MnGeSe₄ (space group P2/m, no. 10), spins alternating (010) planes / HSE06 hybrid DFT / largest spin moment on one atom 3.491 μB
NiLaO₆Br (space group P312, no. 149) / LDA+U (remark: not the ground state) / largest spin moment on one atom 1.744 μB
AuPd₄Fe (space group Pmmm, no. 47), spins up-down-up-down / r2SCAN meta-GGA / largest spin moment on one atom 3.555 μB / energy relative to the parallel start 115.2 meV per Fe atom
BaCu3O4 (space group Cmmm), -2.25% uniaxial strain along [100], other dimensions held / DFT (PBEsol) (remark: doubtful) / largest spin moment on one atom 0.162 μB / energy relative to the unstrained cell 6.661 meV/atom
SnCuO₂ (space group Imma, no. 74) / HSE06+D3 (remark: not the ground state) / largest spin moment on one atom 0.688 μB
CuSr₂N₂O₈ (space group C2/m, no. 12) / HLE17 / largest spin moment on one atom 0.515 μB
Ag2MnSiS4 (space group I-42m), spins parallel / HSE06 hybrid DFT / largest spin moment on one atom 4.256 μB
CuTaVO6 (space group P-1), P-1 order with 67% unlike pairs / DFT (PBEsol) (remark: not the ground state) / largest spin moment on one atom 0.569 μB / energy relative to the P1 order -6.712 meV/atom
gadolinium scandium oxide (space group P6₃/mmc, no. 194) / PBEsol+SOC / largest spin moment on one atom 6.726 μB / largest orbital moment on one atom, in size 0.019 μB
TlCrO2Cl2 (space group Pmm2), spins alternating (100) planes / rVV10 / largest spin moment on one atom 2.455 μB / energy relative to the ferromagnetic start -15.69 meV per Cr atom
Bi₂CuF₈ (space group C2/m, no. 12) / r2SCAN meta-GGA / largest spin moment on one atom 0.788 μB
NiGeO₃ (space group R3̄, no. 148) / HSE06 hybrid DFT / largest spin moment on one atom 1.735 μB
CrCs₄Se₄ (space group I4̄2m, no. 121), on the lattice of Cs4CrTe4 / HSE06 hybrid DFT / largest spin moment on one atom 2.464 μB
FeSc₃O₆ (space group Cmc2₁, no. 36) / r2SCAN meta-GGA (remark: not the ground state) / largest spin moment on one atom 3.935 μB / median energy of the optical transitions 7.564 eV
Mn₂Gd₂O₇ (space group C2/m, no. 12), on the lattice of Gd2Ti2O7 / HSE06 hybrid DFT / largest spin moment on one atom 6.863 μB
MnS2 (space group P63mc), spins up-down-up-down / DFT-LDA / largest spin moment on one atom 2.173 μB / energy relative to the parallel start -6.642 meV per Mn atom [lab value: MnS2 (Pa-3): ordered moment = 5 μB (for Mn, 4.2 K)]